We ran hybrid DFT (HSE06) on MgZnBiSbN4 (space group Pc) and found that its ΔE_mix vs. Pmn21 Mg2BiSbN4 and Pmn21 Zn2BiSbN4 is 1.777 meV atom⁻¹.